When WPtAgAl (No. 216) is calculated with GGA-PBEsol, the single-crystal elastic constant C44 is 80.17 GPa, the Poisson's ratio (Hill) is 0.390, the speed of sound (longitudinal, polycrystalline) is 4.396 km s⁻¹, the shear sound speed (polycrystalline) is 1.870 km s⁻¹ and the Debye temperature Θ_D from the average sound velocity is 254.0 K. We ran MACE-MPA-0 (machine-learned potential) on NbV2SiC4 (No. 156) and found that its single-crystal elastic constant C44 is 39.76 GPa, its Poisson's ratio (Hill) is 0.367, its speed of sound (longitudinal, polycrystalline) is 6.764 km s⁻¹, its shear sound speed (polycrystalline) is 3.101 km s⁻¹ and its Debye temperature Θ_D from the average sound velocity is 456.0 K. When Pd2InAl (No. 123) is calculated with MACE-MPA-0 (machine-learned potential), the single-crystal elastic constant C44 is 40.44 GPa, the Poisson's ratio (Hill) is 0.369, the speed of sound (longitudinal, polycrystalline) is 4.272 km s⁻¹, the shear sound speed (polycrystalline) is 1.943 km s⁻¹ and the Debye temperature Θ_D from the average sound velocity is 257.9 K. When CoMgSb (No. 216) is calculated with HSE, the single-crystal elastic constant C44 is 44.93 GPa, the Poisson's ratio (Hill) is 0.290, the speed of sound (longitudinal, polycrystalline) is 5.067 km s⁻¹, the shear sound speed (polycrystalline) is 2.757 km s⁻¹ and the Debye temperature Θ_D from the average sound velocity is 350.9 K. We ran PET-OMAD-S (machine-learned potential) on LaPdGaAl (R3m) and found that its single-crystal elastic constant C44 is 35.16 GPa, its Poisson's ratio (Hill) is 0.339, its speed of sound (longitudinal, polycrystalline) is 4.228 km s⁻¹, its shear sound speed (polycrystalline) is 2.088 km s⁻¹ and its Debye temperature Θ_D from the average sound velocity is 253.1 K. When Sn2GeSi (No. 156) is calculated with GFN1-xTB (tight binding), the single-crystal elastic constant C44 is 17.80 GPa, the Poisson's ratio (Hill) is 0.348, the Vickers hardness H_V from an empirical formula is 2.868 GPa, the speed of sound (longitudinal, polycrystalline) is 4.026 km s⁻¹, the shear sound speed (polycrystalline) is 1.946 km s⁻¹ and the Debye temperature Θ_D from the average sound velocity is 214.5 K. When Fe4TiSi3 (No. 123) is calculated with SevenNet-0 (machine-learned potential), the single-crystal elastic constant C44 is 84.98 GPa, the Poisson's ratio (Hill) is 0.377, the speed of sound (longitudinal, polycrystalline) is 7.797 km s⁻¹, the shear sound speed (polycrystalline) is 3.463 km s⁻¹ and the Debye temperature Θ_D from the average sound velocity is 522.2 K. When Sr2Fe2OS2H2 (No. 139) is calculated with HSE, the single-crystal elastic constant C44 is 39.53 GPa, the largest local magnetic moment (spin contribution) is 3.496 μB, the Poisson's ratio (Hill) is 0.243, the speed of sound (longitudinal, polycrystalline) is 5.332 km s⁻¹, the shear sound speed (polycrystalline) is 3.106 km s⁻¹ and the Debye temperature Θ_D from the average sound velocity is 405.5 K. We ran MACE-MPA-0 (machine-learned potential) on YCdInO4 (No. 160) and found that its single-crystal elastic constant C44 is 25.90 GPa, its Poisson's ratio (Hill) is 0.397, its speed of sound (longitudinal, polycrystalline) is 5.301 km s⁻¹, its shear sound speed (polycrystalline) is 2.193 km s⁻¹ and its Debye temperature Θ_D from the average sound velocity is 295.3 K. We ran PET-OMAD-S (machine-learned potential) on Ti4C2AsP (No. 187) and found that its single-crystal elastic constant C44 is 166.4 GPa, its Poisson's ratio (Hill) is 0.247, its speed of sound (longitudinal, polycrystalline) is 7.775 km s⁻¹, its shear sound speed (polycrystalline) is 4.504 km s⁻¹ and its Debye temperature Θ_D from the average sound velocity is 640.3 K. We ran GGA-PBEsol on CsNa2Sb (No. 225) and found that its single-crystal elastic constant C44 is 7.40 GPa, its Poisson's ratio (Hill) is 0.283, its speed of sound (longitudinal, polycrystalline) is 2.872 km s⁻¹, its shear sound speed (polycrystalline) is 1.580 km s⁻¹ and its Debye temperature Θ_D from the average sound velocity is 165.4 K. We ran PET-OMat-S (machine-learned potential) on Mg4PdAl (No. 97) and found that its single-crystal elastic constant C44 is 29.55 GPa and its Poisson's ratio (Hill) is 0.355. When Cd2Hg2SeTe3 (No. 160) is calculated with GGA-PBEsol, the single-crystal elastic constant C44 is 12.11 GPa, the Poisson's ratio (Hill) is 0.356, the speed of sound (longitudinal, polycrystalline) is 2.996 km s⁻¹, the shear sound speed (polycrystalline) is 1.417 km s⁻¹ and the Debye temperature Θ_D from the average sound velocity is 148.2 K. When alpha-B (R-3m) (at 2.5 GPa) is calculated with PET-OMAD-S (machine-learned potential), the single-crystal elastic constant C44 is 218.3 GPa, the Poisson's ratio (Hill) is 0.109, the speed of sound (longitudinal, polycrystalline) is 13.89 km s⁻¹, the shear sound speed (polycrystalline) is 9.199 km s⁻¹ and the Debye temperature Θ_D from the average sound velocity is 1561 K. When B (phase not stated) at ambient pressure is measured, the Poisson's ratio is 0.21, the longitudinal speed of sound is 14.2 km/s (ceramic, ultrasonic velocity), the transverse speed of sound is 9 km/s and the Debye temperature is 1250 K (mean value). We ran PET-OMat-S (machine-learned potential) on W3Mo3Ru2 (No. 115) and found that its single-crystal elastic constant C44 is 87.22 GPa, its Poisson's ratio (Hill) is 0.394, its speed of sound (longitudinal, polycrystalline) is 4.969 km s⁻¹, its shear sound speed (polycrystalline) is 2.082 km s⁻¹ and its Debye temperature Θ_D from the average sound velocity is 280.9 K. We ran MACE-MPA-0 (machine-learned potential) on BaMgAg2 (No. 166) and found that its single-crystal elastic constant C44 is 11.00 GPa, its Poisson's ratio (Hill) is 0.255, its speed of sound (longitudinal, polycrystalline) is 2.905 km s⁻¹, its shear sound speed (polycrystalline) is 1.667 km s⁻¹ and its Debye temperature Θ_D from the average sound velocity is 178.2 K. We ran SevenNet-0 (machine-learned potential) on Ba3CdN2O (No. 123) and found that its single-crystal elastic constant C44 is 23.59 GPa, its Poisson's ratio (Hill) is 0.300, its speed of sound (longitudinal, polycrystalline) is 3.809 km s⁻¹, its shear sound speed (polycrystalline) is 2.036 km s⁻¹ and its Debye temperature Θ_D from the average sound velocity is 234.1 K. When IrNi2Ge4 (No. 166) is calculated with MACE-MPA-0 (machine-learned potential), the single-crystal elastic constant C44 is 60.97 GPa, the Poisson's ratio (Hill) is 0.347, the speed of sound (longitudinal, polycrystalline) is 4.564 km s⁻¹, the shear sound speed (polycrystalline) is 2.209 km s⁻¹ and the Debye temperature Θ_D from the average sound velocity is 296.4 K. We ran EAM (force field) on Pd2Ag2Al (I4/mmm) (remark: doubtful: it relaxed to a cell whose proportions differ from the given one's by over 8%) and found that its single-crystal elastic constant C44 is 52.93 GPa, its Poisson's ratio (Hill) is 0.358, its speed of sound (longitudinal, polycrystalline) is 4.334 km s⁻¹, its shear sound speed (polycrystalline) is 2.040 km s⁻¹ and its Debye temperature Θ_D from the average sound velocity is 271.7 K. We ran PET-OMAD-S (machine-learned potential) on MgAg2SiS4 (No. 111) and found that its single-crystal elastic constant C44 is 25.86 GPa, its Poisson's ratio (Hill) is 0.362, its speed of sound (longitudinal, polycrystalline) is 4.806 km s⁻¹, its shear sound speed (polycrystalline) is 2.232 km s⁻¹ and its Debye temperature Θ_D from the average sound velocity is 270.8 K. We ran PET-OMat-S (machine-learned potential) on Ca2CuIn (P4/mmm) and found that its single-crystal elastic constant C44 is 28.48 GPa, its Poisson's ratio (Hill) is 0.252, its speed of sound (longitudinal, polycrystalline) is 3.963 km s⁻¹, its shear sound speed (polycrystalline) is 2.282 km s⁻¹ and its Debye temperature Θ_D from the average sound velocity is 256.4 K. When NaScAg2Cl6 (No. 146) is calculated with PET-OMAD-S (machine-learned potential), the single-crystal elastic constant C44 is 8.97 GPa, the Poisson's ratio (Hill) is 0.381, the speed of sound (longitudinal, polycrystalline) is 3.563 km s⁻¹, the shear sound speed (polycrystalline) is 1.564 km s⁻¹ and the Debye temperature Θ_D from the average sound velocity is 184.2 K. When PdCu6Ge (P-6m2) is calculated with MACE-MPA-0 (machine-learned potential), the single-crystal elastic constant C44 is 31.73 GPa, the Poisson's ratio (Hill) is 0.367, the speed of sound (longitudinal, polycrystalline) is 4.476 km s⁻¹, the shear sound speed (polycrystalline) is 2.049 km s⁻¹ and the Debye temperature Θ_D from the average sound velocity is 293.4 K. When InGa4As5 (No. 160) is calculated with PET-OMat-S (machine-learned potential), the single-crystal elastic constant C44 is 29.84 GPa, the Poisson's ratio (Hill) is 0.251, the Vickers hardness H_V from an empirical formula is 5.031 GPa, the speed of sound (longitudinal, polycrystalline) is 4.430 km s⁻¹, the shear sound speed (polycrystalline) is 2.555 km s⁻¹ and the Debye temperature Θ_D from the average sound velocity is 288.8 K.